{"formula": "methylated amorphous SiO2 with 2.8 Si-CH3/nm² and 1.4 OH/nm² (model of SiOCH)", "case": "benzotriazole adsorbed, 1.45 nm² cell", "xc": "transition-state theory on ωB97M-V//r2SCAN+rVV10", "remark": "not checked against measurements; one patch of a glass that a learned potential made; the slab may have a lower form", "Arrhenius activation energy of molecular desorption at 250 °C [eV]": 0.84, "log10[k_des,mol (s⁻¹)] at 150 °C": 7.7, "log10[k_des,mol (s⁻¹)] at 250 °C": 9.6, "log10[k_des,mol (s⁻¹)] at 350 °C": 10.9, "log10[k_des,mol (s⁻¹)] at 450 °C": 11.8}
{"formula": "β-Si3N4(0001) slab with 6.0 NH2 and 6.0 NH surface sites per nm²", "case": "reaction N-H* + SiH2I2 → N-SiHI2* + H2 (first ligand exchange), 1.50 nm² cell", "xc": "transition-state theory on RPBE//r2SCAN+rVV10", "remark": "r2SCAN+rVV10 missed its lab check on barriers", "log10 of the pseudo-first-order rate constant (s⁻¹) for reaction of a free site with the gas at 1 Torr and 100 °C": -22.3, "log10 of the pseudo-first-order rate constant (s⁻¹) for reaction of a free site with the gas at 1 Torr and 200 °C": -17.7, "log10 of the pseudo-first-order rate constant (s⁻¹) for reaction of a free site with the gas at 1 Torr and 300 °C": -14.6, "log10 of the pseudo-first-order rate constant (s⁻¹) for reaction of a free site with the gas at 1 Torr and 400 °C": -12.4}